With r²SCAN+rVV10, we obtain for Y_Al at the 180° (21-30) domain wall in wurtzite AlN (an IDB* with a kink every 2½ cells, whose step moves those kinks, charge 0, one defect per 123 Å² of wall) (remark: not checked against measurements) a ΔE‡ of the domain-wall step through the defect, easier direction of 1.187 eV, an activation energy for the domain wall to step through the defect (harder direction) of 1.215 eV, a ΔE_barrier for the DW to pass the defect, overall, easier direction of 1.631 eV, an overall energy barrier for the domain wall to pass the defect, harder direction of 1.684 eV and a clean-wall barrier for an equal wall area of 1.518 eV. With DD-RSH-CAM, we obtain for interstitial Cl in HfSiO4 (I41/amd) (remark: the guest may have taken a host atom's site; this charge state isn't settled) a minimum Cl–Hf interatomic distance in charge state -3 of 2.39 Å.